DFT results

Within r2SCAN+rVV10 with HSE06 band edges, Al vacancy in MgInAlTe4 (space group I-4) is found to have a zero-phonon line energy E_ZPL for capture of an electron by the defect with charge 0 of 1.34 eV, a Franck-Condon shift d_FC for capture of an electron by a center of charge 0 of 0.68 eV, a mean phonon energy ħω for electron capture at q = 0 of 14 meV, a lower limit on the Huang–Rhys factor for electron capture by a center of charge 0 of 49.0, a classical barrier for electron capture by multiphonon emission at a center of charge 0 of 0.16 eV and a peak photon energy emitted if electron capture by the 0 charge state is radiative of 0.67 eV.